Simulation summary

According to HSE06 hybrid DFT, the O(P)–v(In) pair in InP (remark: O_P–v_In can rearrange into a lower defect; v_In can rearrange into a lower defect) has a pair binding energy ((O(P)–v(In))⁰ formed from O(P)⁺ + v(In)⁻, isolated defects minus complex) of 1.49 eV, a pair binding energy ((O(P)–v(In))⁻ formed from O(P)⁺ + v(In)²⁻, isolated defects minus complex) of 1.78 eV and a pair binding energy ((O(P)–v(In))²⁻ formed from O(P)⁺ + v(In)³⁻, isolated defects minus complex) of 2.05 eV.